DFT results

compound & symmetry & case & experimental value & theory & remark & result \\
\hline
In2AlTeSe2 & Cm & -1% biaxial strain in the (001) plane & - & HSE06+D3 & - & calculated Eg 1.76 eV \\
SnPb₂BeTe₄ & No. 10 & - & - & MACE-MPA-0 (machine-learned potential) & - & lowest optical phonon frequency at Γ (imaginary shown as negative) -268.0 cm⁻¹ \\
Mo₂SSe₃ & No. 156 & biaxially strained by -1.5% in the (0001) plane & - & rev-vdW-DF2 & - & mean atomic volume 19.3 Å³ per atom \\
Mo₂PtSe₂Te₄ & No. 187 & +2% (0001) biaxial strain, out-of-plane dimension fixed & - & DFT-r2SCAN & - & electronic DOS in a window of about ±0.2 eV centered on the Fermi energy 0.342 states/eV per atom \\
MgZnSSe & R3m & +2% biaxial strain in the (10-10) plane & - & AM05 & - & calculated smallest direct gap 1.890 eV \\
CoAg₂GeSe₄ & No. 31 & 90° spiral magnetic order & - & DFT (LDA) & doubtful: this method may have relaxed the cell to another structure than the given one & electronic DOS in a window of about ±0.4 eV centered on the Fermi energy 0.579 states/eV per atom; largest on-site spin moment 1.532 μB; total energy relative to the calculation initialised with parallel magnetic moments -24.52 meV per Co atom \\
HfFeNaTe₄ & No. 8 & - & - & DFT-r2SCAN & doubtful & ρ 6.339 g cm⁻³; mean NN distance 2.797 Å; lattice parameter a 16.37 Å; unit-cell edge length b 3.933 Å; c-axis lattice parameter 6.643 Å; β angle of the conventional unit cell 109.9 deg \\
Cu₂Rh₄HfSi & No. 123 & - & - & DFT-PBEsol & - & E_form -0.60 eV/atom \\
Y₄Sr₄Ba & No. 139 & at the lattice parameters of BaSr₄Ca₄ & - & TM & - & electronic DOS in a window of about ±0.2 eV centered on the Fermi energy 2.471 states/eV per atom \\
GaAlRe₂Si₂ & No. 51 & - & - & DFT-HSE06 & - & calculated Eg 1.00 eV \\
Zr4Ga3Al & Pmm2 & - & - & DFT-HSE06 & without LO-TO splitting & maximum zone-center phonon frequency (no LO-TO splitting) 367 cm⁻¹ \\
silicon ditelluride & No. 140 & at p = 3 GPa & SiTe2 (CdI2 type, P-3m1) at ambient pressure: density = 4.39 g/cm³ (pycnometry) & DFT-r2SCAN & - & lattice parameter a 6.523 Å; c-axis lattice parameter 7.114 Å; ρ 6.216 g cm⁻³; mean NN distance 2.907 Å; minimum first-shell distance around Si 3.044 Å; largest Si–ligand distance in the first coordination shell 3.044 Å \\